First-principles data

- monoclinic Ca₃WO₆(001) on a cubic GeTe(110) substrate: r2SCAN+rVV10 with HSE06 band edges VBM of the film relative to the substrate -4.17 eV, CBM of the film relative to the substrate 0.16 eV
- Ia-3 Y2O3(110) on F-43m BP(110): r2SCAN+rVV10 with HSE06 band edges VBM of the film relative to the substrate -2.58 eV, CBM of the film relative to the substrate 1.15 eV
- cubic Au(110) on cubic BAs(110): r2SCAN+rVV10 with HSE06 band edges (remark: this method failed a lab check: a barrier's change between two metals on one substrate) Schottky barrier height for electrons 1.37 eV, Schottky barrier height for holes 0.38 eV
- N-terminated TaN(10−12) (tungsten carbide type) with a Pt(111) overlayer: r2SCAN+rVV10 (remark: this method failed its lab check) interfacial cleavage energy 2.62 J/m2, Wad (capped at 2γ_metal) 2.62 J/m2, Young's contact angle 76 deg
- a-Zr₀.₉Be₀.₁O₁.₉/GaN heterojunction: r2SCAN with hybrid band edges (remark: a learned potential made the glass; this method failed a lab check: barrier for electrons) conduction band offset (insulator relative to the semiconductor) 1.45 eV
- Ni₃Si/Si(110), with interfacial Te: r2SCAN with HSE06 band edges (remark: this method failed its lab check) Schottky barrier height for electrons 0.42 eV, Schottky barrier height for holes 0.70 eV
- P63/mmc Sm(0001) on I4/mmm Ca2ZnN2(110): r2SCAN+rVV10 with HSE06 band edges (remark: this method failed a lab check: a barrier's change between two metals on one substrate; 4f levels left out) Schottky barrier height for electrons 0.20 eV, Schottky barrier height for holes 1.40 eV
- orthorhombic YScO₃(100) on a tetragonal CuAlSe₂(110) substrate: r2SCAN+rVV10 with HSE06 band edges VBM of the film relative to the substrate -2.66 eV, CBM of the film relative to the substrate 1.34 eV
- interface of Ge with Al₀.₆₈₇₅Ga₀.₃₁₂₅As₀.₆₈₇₅P₀.₃₁₂₅ (substrate: Ge(110)): HSE06 with spin–orbit coupling (remark: this method failed a lab check: barrier for electrons) CBM of the second layer relative to the first layer 0.088 eV
- PtSi on GaSb(001): r2SCAN with HSE06 band edges (remark: this method failed a lab check: a barrier's change between two contacts on one III–V crystal; this method failed a lab check: a barrier's change between two nitrides or other such compounds on Si or Ge) Schottky barrier height for electrons 0.35 eV, Schottky barrier height for holes 0.19 eV
- cubic Rh₂P(110)/cubic YNiSb(110): r2SCAN+rVV10 (remark: this method failed a lab check: work of separation) work of separation (WoS) 2.44 J/m2
- orthorhombic Cu₃Sn(100) on rhombohedral InGaZnO₄(11-20): r2SCAN+rVV10 with HSE06 band edges (remark: this method failed a lab check: a barrier's change between two metals on one substrate) Schottky barrier height for electrons 0.28 eV, Schottky barrier height for holes 2.71 eV
- MoSe₂ monolayer/Cd(10-10) interface: r2SCAN+rVV10 with HSE06 band edges (remark: this method failed a lab check: a barrier's change between two contacts, against spectra) Schottky barrier height for electrons 0.531 eV, Schottky barrier height for holes 1.274 eV
- interface of In₀.₀₆₂₅Al₀.₀₆₂₅Ga₀.₈₇₅N with InₓAl₁₋ₓN (x = 0.1875) (substrate: GaN(0001)): HSE06 with spin–orbit coupling CBM of the second layer relative to the first layer 0.422 eV, calculated bandgap of the first layer 3.071 eV, calculated bandgap of the second layer 3.668 eV
- Sc₅Si₃/Si(111), with interfacial Sb: DFT-r2SCAN γ_int 0.66 J/m2
- HfSe₂ monolayer/VSe₂ interface: r2SCAN+rVV10 with HSE06 band edges (remark: this method failed a lab check: a barrier's change between two contacts, against spectra) Schottky barrier height for electrons 0.455 eV, Schottky barrier height for holes 0.681 eV
- a-Nb₀.₉Ti₀.₁O₂.₄₅/GaAs heterojunction: dielectric-dependent PBE0 (remark: a learned potential made the glass; this method failed its lab check) calculated forbidden gap width of the dielectric 5.402 eV
- crystalline HfPb electrode on a-ZrO₂: DFT-r2SCAN (remark: a learned potential made the glass; this method failed its lab check) effective workfunction Φ_eff 3.500 eV
- Rh/AlN(000-1): r2SCAN with HSE06 band edges (remark: this method failed its lab check) Schottky barrier height for electrons 3.48 eV, Schottky barrier height for holes 2.13 eV
- interface of AlAs₁₋ₓSbₓ (x = 0.875) with In₀.₀₆₂₅Al₀.₈₇₅Ga₀.₀₆₂₅Sb (substrate: Al₀.₇₅Ga₀.₂₅Sb(001)): HSE06 with spin–orbit coupling CBM of the second layer relative to the first layer 0.101 eV, VBM of the first layer relative to the second layer -0.107 eV, calculated bandgap of the first layer 1.443 eV, calculated bandgap of the second layer 1.437 eV
- Hf₃Mo electrode on a-Al₂O₃: DFT-r2SCAN (remark: a learned potential made the glass) metal work function after separation from the dielectric 3.429 eV, rigid work of separation 3.593 J/m2
- Ag₃Os electrode on a-HfO₂: DFT-r2SCAN (remark: a learned potential made the glass; this method failed a lab check: effective work function on HfO₂) effective workfunction Φ_eff 4.050 eV
- TiS₃ monolayer/In(001) interface: r2SCAN+rVV10 with HSE06 band edges (remark: this method failed a lab check: a barrier's change between two contacts, against spectra) Schottky barrier height for electrons 0.192 eV, Schottky barrier height for holes 0.923 eV
- cubic AlAs(110) on a tetragonal ZnSnP₂(110) substrate: r2SCAN+rVV10 with dielectric-dependent hybrid r2SCAN band edges (remark: not checked against measurements) VBM of the film relative to the substrate -0.30 eV, CBM of the film relative to the substrate 0.16 eV